hcp Al in P63/mmc by r2SCAN -> theoretical E_g 0.00 eV; vs measured: Al (Fm-3m): band gap = 0 eV (a metal, no gap)